Simulation summary

With r2SCAN+D3(BJ)-ATM, we obtain for Zr2O (P42/mnm) a density of states N(E) averaged over approximately EF ± 0.4 eV of 0.510 states/eV per atom.
Calculations on a (100) slab of monoclinic FeNi4 (C2/m, no. 12) (d_slab = 7.1 Å) with PET-OMat-S (machine-learned potential) yield a surface energy per unit area of 2.43 J m-2.
Calculations on hexagonal VGaO3 (P63/mmc, no. 194) with r²SCAN yield a magnetic moment of 0.40 μB per atom.
Calculations on the (100) surface of CaAlSiN3 (P21) (14.7 Å film) with optB86b-vdW yield an ionization energy of 3.88 eV.
Calculations on a Ga dopant on a Ge site in orthorhombic Ti2MoGe2Si4 (C222, no. 21) (1 of 8 replaced) with PBEsol yield a ΔE_sub of 0.11 eV.
Calculations on a neutral Rb-site vacancy in monoclinic Rb2OsF2Cl4 (C2/m, no. 12) (36-site supercell) with PBEsol yield a total spin moment per cell of 9 μB and a maximum site-projected spin moment of 1.166 μB.
Calculations on a Ba dopant on a Sr site in rhombohedral SrY2Al9 (R-3m, no. 166) (1 of 4 replaced) with LDA (remark: doubtful: it includes the strain energy of another functional's geometry) yield a ΔE_sub of 0.00 eV.
Calculations on orthorhombic NaCa3Bi2H (Immm, no. 71) with HSE06 yield a calculated energy band gap of 1.48 eV.